{"formula": "second transition state in the aqueous cleavage of the Si-Si bond of Si(SiH3)F2-SiH3 (a cluster model of silicon) by HF", "case": "6 further explicit waters, etchant at 1 mol/L, associative path; at this point: Si-Si breaks", "xc": "ωB97M-V/SMD//B3LYP-D4", "Wiberg bond index of the Si–Si bond to the leaving group": 0.17, "charge of the central Si in Knizia's intrinsic atomic orbital scheme [e]": 1.60, "IAO atomic charge on the departing Si atom [e]": -0.27}
{"formula": "first intermediate in the aqueous cleavage of the Si-Si bond of Si(SiH3)F2-SiH3 (a cluster model of silicon) by HF2⁻ with NH4⁺", "case": "3 further explicit waters, etchant at 1 mol/L, its parts already together, associative path; at this point: adduct", "xc": "ωB97M-V/SMD//B3LYP-D4", "Wiberg bond index of the Si–Si bond to the leaving group": 0.93, "charge of the central Si in Knizia's intrinsic atomic orbital scheme [e]": 1.19, "IAO atomic charge on the departing Si atom [e]": 0.32}
{"formula": "third transition state in the aqueous cleavage of the Si-Si bond of SiHF2-SiH3 (a cluster model of silicon) by HF2⁻", "case": "3 further explicit waters, etchant at 1 mol/L, associative path; at this point: Si-Si breaks", "xc": "ωB97M-V/SMD//B3LYP-D4", "Wiberg bond index of the Si–Si bond to the leaving group": 0.26, "charge of the central Si in Knizia's intrinsic atomic orbital scheme [e]": 1.70, "IAO atomic charge on the departing Si atom [e]": -0.22}
{"formula": "second intermediate in the aqueous cleavage of the Si-Si bond of SiH(SiH3)2-SiH3 (a cluster model of silicon) by water (helped by F⁻)", "case": "3 further explicit waters, etchant at 1 mol/L, associative path; at this point: with the bond broken and a new group on the center", "xc": "ωB97M-V/SMD//B3LYP-D4", "Wiberg bond index of the Si–Si bond to the leaving group": 0.03, "charge of the central Si in Knizia's intrinsic atomic orbital scheme [e]": 0.65, "IAO atomic charge on the departing Si atom [e]": -0.21, "Wiberg bond index (WBI) for the new Si-O bond": 0.74}
{"formula": "second transition state in the aqueous oxidation of the Si-Si bond of SiH(OH)-Si on an edge of a ten-atom cage cut from silicon and capped with H, as on a (100) face (a cluster model of silicon) by H2O2", "case": "3 further explicit waters, etchant at 1 mol/L, multistep oxidation; at this point: H transfer", "xc": "ωB97M-V/SMD//B3LYP-D4", "Wiberg bond index of the Si–Si bond to the leaving group": 0.91, "charge of the central Si in Knizia's intrinsic atomic orbital scheme [e]": 0.81, "IAO atomic charge on the departing Si atom [e]": -0.01}
{"formula": "second transition state in the aqueous cleavage of the Si-Si bond of SiH3-SiH3 (a cluster model of silicon) by HF", "case": "3 further explicit waters, etchant at 1 mol/L, associative path; at this point: Si-Si breaks and 2 H transfers", "xc": "ωB97M-V/SMD//B3LYP-D4", "Wiberg bond index of the Si–Si bond to the leaving group": 0.28, "charge of the central Si in Knizia's intrinsic atomic orbital scheme [e]": 0.98, "IAO atomic charge on the departing Si atom [e]": -0.15}
{"formula": "second transition state in the aqueous oxidation of the Si-Si bond of Si(OH)3-SiH2BH3⁻ (a cluster model of boron-doped silicon) by H2O2", "case": "3 further explicit waters, etchant at 1 mol/L, multistep oxidation; at this point: Si-O forms, Si-Si breaks, O-O breaks and 2 H transfers", "xc": "ωB97M-V/SMD//B3LYP-D4", "Wiberg bond index of the Si–Si bond to the leaving group": 0.71, "charge of the central Si in Knizia's intrinsic atomic orbital scheme [e]": 1.55, "IAO atomic charge on the departing Si atom [e]": 0.26}
{"formula": "intermediate in the aqueous oxidation of the Si-Si bond of Si(OH)3-SiH3 (a cluster model of silicon) by HO2⁻", "case": "2 further explicit waters, etchant at 1 mol/L, multistep oxidation; at this point: adduct", "xc": "ωB97M-V/SMD//B3LYP-D4", "Wiberg bond index of the Si–Si bond to the leaving group": 0.82, "charge of the central Si in Knizia's intrinsic atomic orbital scheme [e]": 1.53, "IAO atomic charge on the departing Si atom [e]": 0.25}
{"formula": "second transition state in the aqueous cleavage of the Si-Si bond of Si(OH)F2-SiH3 (a cluster model of silicon) by F⁻", "case": "3 further explicit waters, etchant at 1 mol/L, associative path; at this point: Si-Si breaks", "xc": "ωB97M-V/SMD//B3LYP-D4", "Wiberg bond index of the Si–Si bond to the leaving group": 0.17, "charge of the central Si in Knizia's intrinsic atomic orbital scheme [e]": 2.04, "IAO atomic charge on the departing Si atom [e]": -0.28}
{"formula": "first transition state in the aqueous oxidation of the Si-Si bond of SiF-Si across the dimer of a nine-atom cage cut from Si(100) and capped with H (a cluster model of silicon) by H2O2", "case": "3 further explicit waters, etchant at 1 mol/L, multistep oxidation; at this point: Si-O forms and H transfer", "xc": "ωB97M-V/SMD//B3LYP-D4", "Wiberg bond index of the Si–Si bond to the leaving group": 0.90, "charge of the central Si in Knizia's intrinsic atomic orbital scheme [e]": 0.71, "IAO atomic charge on the departing Si atom [e]": -0.01, "Wiberg bond index of the forming Si–O bond": 0.32}
{"formula": "first intermediate in the aqueous cleavage of the Si-Si bond of Si(OH)F2-SiH3 (a cluster model of silicon) by HF2⁻", "case": "3 further explicit waters, etchant at 1 mol/L, associative path; at this point: adduct", "xc": "ωB97M-V/SMD//B3LYP-D4", "Wiberg bond index of the Si–Si bond to the leaving group": 0.88, "charge of the central Si in Knizia's intrinsic atomic orbital scheme [e]": 1.65, "IAO atomic charge on the departing Si atom [e]": 0.26}
{"formula": "SiH(GeH3)2–SiH3 molecule in water", "case": "prior to attack on the bond marked by the dash", "xc": "ωB97M-V/SMD//B3LYP-D4", "Wiberg bond index of the Si–Si bond to the leaving group": 1, "charge of the central Si in Knizia's intrinsic atomic orbital scheme [e]": 0.09, "IAO atomic charge on the departing Si atom [e]": 0.41, "energy of the highest occupied molecular orbital [eV]": -9.526, "LUMO energy level (E_LUMO, potentially a diffuse state) [eV]": 1.182}
{"formula": "the intermediate in the aqueous oxidation of the Si-Si bond of Si(OH)-Si under the dimer of a nine-atom cage cut from Si(100) and capped with H (a cluster model of silicon) by HO2⁻", "case": "3 further explicit waters, etchant at 1 mol/L, multistep oxidation; at this point: adduct", "xc": "ωB97M-V/SMD//B3LYP-D4", "Wiberg bond index of the Si–Si bond to the leaving group": 0.85, "charge of the central Si in Knizia's intrinsic atomic orbital scheme [e]": 0.81, "IAO atomic charge on the departing Si atom [e]": 0.14}
{"formula": "second transition state in the aqueous cleavage of the Si-Si bond of SiH2(OH)-SiH2SiH3 (a cluster model of silicon) by HF2⁻", "case": "3 further explicit waters, etchant at 1 mol/L, associative path; at this point: Si-Si breaks", "xc": "ωB97M-V/SMD//B3LYP-D4", "Wiberg bond index of the Si–Si bond to the leaving group": 0.34, "charge of the central Si in Knizia's intrinsic atomic orbital scheme [e]": 1.31, "IAO atomic charge on the departing Si atom [e]": -0.28}
{"formula": "second transition state in the aqueous cleavage of the Si-Si bond of Si(GeH3)(SiH3)(OH)-SiH3 (a cluster model of SiGe) by F⁻", "case": "3 further explicit waters, etchant at 1 mol/L, associative path; at this point: Si-Si breaks", "xc": "ωB97M-V/SMD//B3LYP-D4", "Wiberg bond index of the Si–Si bond to the leaving group": 0.12, "charge of the central Si in Knizia's intrinsic atomic orbital scheme [e]": 1.10, "IAO atomic charge on the departing Si atom [e]": -0.28}
{"formula": "first transition state in the aqueous cleavage of the Si-Si bond of SiH(OH)-Si on an edge of a ten-atom cage cut from silicon and capped with H, as on a (100) face (a cluster model of silicon) by HF2⁻", "case": "3 further explicit waters, etchant at 1 mol/L, associative path; at this point: Si-F forms and 2 H transfers", "xc": "ωB97M-V/SMD//B3LYP-D4", "Wiberg bond index of the Si–Si bond to the leaving group": 0.94, "charge of the central Si in Knizia's intrinsic atomic orbital scheme [e]": 0.79, "IAO atomic charge on the departing Si atom [e]": 0.02, "Wiberg bond index of the forming Si–F bond": 0.19}